Simulation summary

Formula, Case, Method, Remark, "Energy of the transition state less that on the clean surface, both relative to the gas [eV]"
H loss from H₂O* to give OH* and H* on the Si-terminated (112) facet of tetragonal-phase MoSi₂ already carrying 7.3 O adatoms per nm², surface cell area 1.24 nm², RPBE//rev-vdW-DF2, "the layer has a lower arrangement that the search missed; the barrier may be too high, as the path starts above the reactants' lowest state; the surface itself rearranges; counts from the reactant's rearranged layer; the top may be too high, as its layer is in a higher form than the reactant's; may include a further rebuilding of the surface", 0.18
O₂* dissociation to 2 O* on the Rh(111) surface covered with 1.9 EtCp per nm², surface cell area 1.57 nm², r2SCAN+rVV10//rev-vdW-DF2, the same calculation in rev-vdW-DF2 missed its lab check on clean surfaces' barriers; the slab's lower magnetic state isn't used; the clean surface's value is doubtful; the clean surface's cell may differ in width, -0.30
reaction Mo((CH3)3CN)2(N(CH3)2)2* + O* → Mo(CH3C(CH2)(CH3)N)((CH3)3CN)(N(CH3)2)2* + OH* on Mo(110) precovered with 9.1 O per nm², surface cell area 1.75 nm², r2SCAN+rVV10//rev-vdW-DF2, the same calculation in rev-vdW-DF2 missed its lab check on clean surfaces' barriers; the clean surface's cell may differ in width, 2.43
elementary step SiBr₂* → SiBr* + Br* on the Si termination of C54-TiSi₂(111) at 17.6 nm⁻² Si precoverage, surface cell area 1.36 nm², RPBE//rev-vdW-DF2, "the layer has a lower arrangement that the search missed; the barrier may be far too high, as the path may not begin at the reactant's lowest pose; the surface itself rearranges; the layer rearranges into a lower form than its reference; the search may have missed a lower arrangement of the layer; the clean surface's value is doubtful", -0.92
"Al(C₂H₅)₃* → Al(C₂H₅)₂* + C₂H₅* on C₂H₅-precovered, Al-terminated θ-CuAl₂(001) (6.2 C₂H₅/nm²)", surface cell area 1.46 nm², RPBE//rev-vdW-DF2, "the surface itself rearranges; the layer rearranges into a higher form than its reference, and a lower one may exist; it binds differently on the clean surface", 4.57
reaction Ru(CH2CHCHCH2)(PhEt)* → Ru(CH2CHCHCH2)* + PhEt* on Ru(0001) precovered with 3.8 NH per nm², "1.59 nm² cell, PhEt: ethylbenzene", RPBE//rev-vdW-DF2, the clean surface was searched harder than the layer; the top lies below the separated reactants or products, 1.31
C₂H₂* → 2 CH* on Zn-precovered Ir(111) (15.5 Zn/nm²), surface cell area 1.03 nm², r2SCAN+rVV10//rev-vdW-DF2, the same calculation in rev-vdW-DF2 missed its lab check on clean surfaces' barriers; the saddle has no imaginary mode on a rigid slab; the clean surface's value is doubtful, 3.93
elementary step Si₂Cl₆* → SiCl₂SiCl₃* + Cl* on the Si termination of CoSi₂(111) at 2.7 nm⁻² Co precoverage, surface cell area 1.12 nm², rev-vdW-DF2, this method missed its lab check on clean surfaces' barriers; DFT didn't follow the whole path; the saddle is mainly another motion than the bond's breaking; it binds differently on the clean surface, -1.40